Simulation summary

orthorhombic PbSe [Cmcm], neutral vacancy on the selenium sublattice (V_Se), at the Se-rich extreme / r²SCAN+rVV10 / formation energy 2.38 eV
NdGaO3 [Pnma], neutral Nd vacancy, Nd-rich / r²SCAN / formation energy 13.29 eV
ZrTaN [P4/nmm], neutral N vacancy, N-rich / r²SCAN / formation energy 3.67 eV
cubic CaYRhPd [F-43m], neutral vacancy on the rhodium sublattice (V_Rh), at the Rh-rich extreme / r²SCAN / formation energy 1.29 eV
tetragonal NdRh₂B₂C [I4/mmm], neutral vacancy on the carbon sublattice (V_C), at the C-rich extreme / r²SCAN / formation energy -0.14 eV
orthorhombic Cr₂SiO₄ [Fddd], neutral vacancy on the silicon sublattice (V_Si), at the Si-rich extreme / r²SCAN+U / formation energy 6.34 eV
h-BN [P63/mmc], neutral N vacancy, N-rich / r²SCAN+rVV10 / formation energy 8.11 eV
NiV2S4 [C2/m], neutral S vacancy, site 4i at 0.37 0 0.02, S-rich / r²SCAN / formation energy 2.36 eV
orthorhombic Bi₂WO₆ [Pca2₁], neutral vacancy on the bismuth sublattice (V_Bi), Wyckoff position 4a at (0.02, 0.58, 0.49), Bi-rich limit / r²SCAN / formation energy 6.39 eV
orthorhombic Ca₃AsN [Pnma], neutral vacancy on the calcium sublattice (V_Ca), 8d site (0.22, 0.02, 0.72), Ca-rich conditions / r²SCAN / formation energy 3.74 eV
cubic Ir₃Ge₇ [Im-3m], neutral vacancy on the iridium sublattice (V_Ir), at the Ir-rich extreme / r²SCAN / formation energy 3.54 eV
monoclinic HgCd₅O₆ [C2/m], neutral vacancy on the cadmium sublattice (V_Cd), 2d site (0, 0.5, 0.5), under Cd-rich conditions / r²SCAN / formation energy 4.07 eV
monoclinic Ca₅Si₂N₆ [C2/m], neutral vacancy on the silicon sublattice (V_Si), 4i site at (0.35, 0, 0.93), Si-rich conditions / r²SCAN / formation energy 7.23 eV
rhombohedral CaMn(CO₃)₂ [R-3], neutral vacancy on the oxygen sublattice (V_O), at the O-rich extreme / r²SCAN+U / formation energy 4.99 eV
trigonal BaZnO₂ [P3₁21], neutral vacancy on the barium sublattice (V_Ba), at the Ba-rich extreme / r²SCAN / formation energy 8.05 eV
Ti₃SiC₂ MAX phase, neutral vacancy on the carbon sublattice (V_C), at the C-rich extreme / r²SCAN / formation energy 2.61 eV